Calculated properties

Calculations on tetragonal Ba3 Hf2 S7 (I4/mmm, no. 139) with r2SCAN+rVV10 (remark: has imaginary modes) yield a most negative phonon frequency of -56 1/cm, a highest phonon frequency ω_max of 468 1/cm and a highest LO phonon frequency at Γ of 421 1/cm.
Calculations on free carriers (electrons) in rhombohedral Sb2Se3 (antimony selenide) (R-3c, no. 167) with r2SCAN + SOC (remark: The undoped crystal's own electrons and holes change the coefficient by 10 μV/K or more up to 10¹⁹ per cm³ at 300 K, up to 10²⁰ at 600 K and up to 10²⁰ at 900 K, and the second set's often at heavier doping and lower temperature too. Those values hang on the gap, and on giving electrons and holes the same relaxation time. r2SCAN usually makes a gap too narrow. HSE06 gives these bands a gap of 0.30 eV) yield an absolute Seebeck coefficient S(T = 300 K) at doping level N = 1e+18 cm⁻³ of -135 μV/K, an absolute Seebeck coefficient S(T = 300 K) at doping level N = 1e+19 cm⁻³ of -279 μV/K, an absolute Seebeck coefficient S(T = 300 K) at doping level N = 1e+20 cm⁻³ of -140 μV/K and an absolute Seebeck coefficient S(T = 300 K) at doping level N = 1e+21 cm⁻³ of -44 μV/K.
With r2SCAN+U, we obtain for rhombohedral Mo1 O11 P3 Si1 (R-3c, no. 167) (at a temperature of 600 K) a phonon thermal conductivity along the a axis of 2.2 W/mK, a lattice thermal conductivity along the b axis of 2.2 W/mK and a lattice thermal conductivity along the c axis of 2.4 W/mK.
With r2SCAN, we obtain for HfCuSn (P63mc) a highest phonon frequency ω_max of 220 1/cm, a ⟨ωph⟩ of 131 1/cm, a Debye temperature from the first moment of the phonon density of states of 252 K, a largest phonon band gap of 8 1/cm, a zero-point vibrational energy (ZPVE) of 24.4 meV atom⁻¹ and a cV(298 K) of 0.200 J/g·K.
With r2SCAN+rVV10, we obtain for orthorhombic ordered Ba0.75Ca0.25S (Cmmm, no. 65) an average phonon frequency of the Ba atoms of 93 1/cm, an average phonon frequency of the Ca atoms of 145 1/cm and an average phonon frequency of the S atoms of 182 1/cm.
With r2SCAN, we obtain for tetragonal Au1 Hf1 (P4/nmm, no. 129) a pressure coefficient of the highest-frequency mode of 1.6 cm-1/GPa, a Grüneisen parameter of the highest-frequency mode of 1.40, a minimum of −∂ln ωi/∂ln V over modes with ωi ≥ 50 cm-1 of 1.4 and a bulk modulus of 152 GPa.
With r2SCAN+rVV10, we obtain for triclinic C4 F6 O4 Ru1 (P-1, no. 2) an average phonon frequency of the Ru atoms of 237 1/cm, an average phonon frequency of the C atoms of 993 1/cm, an average phonon frequency of the O atoms of 551 1/cm and an average phonon frequency of the F atoms of 386 1/cm.
With r2SCAN + SOC, we obtain for p-type conduction in orthorhombic F2 Ge1 O1 (Pnna, no. 52) (remark: The holes are so heavy that they may hop rather than move in bands, which the calculation assumes) an absolute Seebeck coefficient S(T = 900 K) at doping level N = 1e+18 cm⁻³ of 899 μV/K, an absolute Seebeck coefficient S(T = 900 K) at doping level N = 1e+19 cm⁻³ of 700 μV/K, an absolute Seebeck coefficient S(T = 900 K) at doping level N = 1e+20 cm⁻³ of 502 μV/K and an absolute Seebeck coefficient S(T = 900 K) at doping level N = 1e+21 cm⁻³ of 302 μV/K.
With r2SCAN+rVV10, we obtain for HgCd2Te2Se (Cmc21) a highest phonon frequency ω_max of 195 1/cm, a highest LO phonon frequency at Γ of 195 1/cm, a ⟨ωph⟩ of 101 1/cm, a Debye temperature from the first moment of the phonon density of states of 195 K, a largest phonon band gap of 16 1/cm and a zero-point vibrational energy (ZPVE) of 18.9 meV atom⁻¹.
Calculations on Bi4Se5S (C2/m) with r2SCAN + SOC (remark: The undoped crystal's own electrons and holes change the coefficient by 10 μV/K or more up to 10²⁰ per cm³ at 300 K, up to 10²¹ at 600 K and up to 10²¹ at 900 K, and the second set's often at heavier doping and lower temperature too. Those values, of which some even have their sign reversed, hang on the overlap, and on giving electrons and holes the same relaxation time. r2SCAN can close a real gap. HSE06 gives these bands a gap of 0.07 eV) yield an intrinsic thermopower at 300 K with a scattering rate proportional to the density of states of -64 μV/K, an intrinsic thermopower at 600 K with a scattering rate proportional to the density of states of -75 μV/K and an intrinsic thermopower at 900 K with a scattering rate proportional to the density of states of -82 μV/K.
With HSE06 + SOC, we obtain for holes in Mg2ZrSnO6 (R3) an absolute Seebeck coefficient S(T = 300 K) at doping level N = 1e+18 cm⁻³ of 819 μV/K, an absolute Seebeck coefficient S(T = 300 K) at doping level N = 1e+19 cm⁻³ of 620 μV/K, an absolute Seebeck coefficient S(T = 300 K) at doping level N = 1e+20 cm⁻³ of 422 μV/K and an absolute Seebeck coefficient S(T = 300 K) at doping level N = 1e+21 cm⁻³ of 227 μV/K.
With r2SCAN, we obtain for orthorhombic Au1 F1 Ni1 (Pmn2_1, no. 31) a Fermi-level density of states g(EF) in the presence of SOC of 0.27 per eV per atom.